Simulation summary

Compound	Symmetry	Theory	Magnetic moment per atom [μ_B/atom]
sulvanite Cu3TaS4	-	HSE	0.00
K2ScReO6	R-3m, No. 166	r²SCAN	0.00
H5As3O10	P-1, No. 2	HSE06+D3	0.00
Y4NiCu3Si4	P-6m2, No. 187	r²SCAN	0.00
LaSiH	Cmcm, No. 63	r2SCAN+rVV10	0.00
YThSbP	R3m	r²SCAN	0.00
CaHf(BO3)2	R-3	r²SCAN	0.00
HgCrF8	P-1, No. 2	r2SCAN+rVV10	0.00